## Au3Al3Se5S (Cm)
HSE06 hybrid DFT results
formation energy: -0.68 eV per atom

## Ag$_{2}$GeO$_{3}$ (Cmc2$_{1}$)
DFT (PBEsol) results
formation energy: -0.82 eV per atom

## Ta3IrRh2 (P4/mmm)
PET-MAD-S 1.6 (machine-learned potential) results
formation energy: -0.53 eV per atom

## NbCo$_{3}$ (Pmmn)
MACE-MPA-0 (machine-learned potential) results
formation energy: -0.10 eV per atom
experimental value: NbCo3 (phase not stated): formation enthalpy = -14.1 kcal/mol (298 K)

## Ag$_{4}$Co$_{3}$IrTe$_{8}$ (R$\bar{3}$m)
HSE06 hybrid DFT results
remark: doubtful: it includes the strain energy of another functional's geometry
formation energy: -0.18 eV per atom

## Cu$_{11}$Al (P$\bar{6}$2m)
r2SCAN meta-GGA results
formation energy: -0.06 eV per atom

## Sn$_{3}$Ge$_{3}$N$_{8}$ (Imm2)
r2SCAN meta-GGA results
remark: doubtful: two programs disagree under PBEsol
formation energy: 0.10 eV per atom

## CaMgCu$_{2}$P$_{2}$ (P$\bar{3}$m1)
DFT-LDA results
remark: doubtful: it includes the strain energy of another functional's geometry
formation energy: -0.65 eV per atom

## HfMo2Ga2 (P4/mbm)
HSE06 hybrid DFT results
remark: doubtful: it includes the strain energy of another functional's geometry
formation energy: -0.29 eV per atom

## CsCuF$_{3}$ (I4/mcm)
WC results
remark: doubtful: it includes the strain energy of another functional's geometry
formation energy: -2.04 eV per atom

## Ca$_{2}$Au$_{3}$Bi (P6/mmm)
DFT (PBEsol) results
formation energy: -0.63 eV per atom

## InAl$_{4}$AsSb$_{3}$P (Cm)
PET-OMat-S (machine-learned potential) results
formation energy: -0.24 eV per atom

## TaMoS2Se2 (P2/m), sheet, 1 layer
rVV10 results
formation energy: -0.75 eV per atom

## In$_{2}$TeS (R3m)
PET-MAD-S 1.6+D3(BJ) (machine-learned potential) results
formation energy: -0.56 eV per atom

## GaAl$_{2}$N$_{3}$ (I$\bar{4}$m2)
DFT (PBEsol) results
formation energy: -1.16 eV per atom

## Al$_{5}$AsTe$_{4}$ (Immm)
PET-OMAD-S (machine-learned potential) results
formation energy: -0.24 eV per atom

## ScPt$_{3}$Ga$_{3}$ (R$\bar{3}$)
r2SCAN+rVV10 results
formation energy: -0.88 eV per atom

## Sn4S7O (R3)
DFT (PBEsol) results
formation energy: -0.33 eV per atom

## TiTe$_{2}$ (P6$_{3}$mc)
vdW-DF-cx results
remark: doubtful: it includes the strain energy of another functional's geometry
formation energy: -0.70 eV per atom
experimental value: TiTe2 (P-3m1): formation enthalpy = -0.736 eV/atom

## MgHg2Zn2Se5 (I-4m2)
MACE-MPA-0 (machine-learned potential) results
formation energy: -0.61 eV per atom

## Pd$_{5}$Ni$_{7}$ (C2/m)
MACE-MPA-0 (machine-learned potential) results
formation energy: 0.06 eV per atom

## Hf$_{2}$Pt$_{4}$Se$_{8}$Te$_{3}$S (P1)
rev-vdW-DF2 results
formation energy: -0.60 eV per atom

## Bi$_{2}$S$_{2}$Te (R$\bar{3}$m), freestanding sheet, 1 layer
PBEsol+D3(BJ) results
remark: doubtful: it includes the strain energy of another functional's geometry
formation energy: -0.25 eV per atom

## SnSi$_{3}$C (R3m)
DFT (PBEsol) results
formation energy: 0.46 eV per atom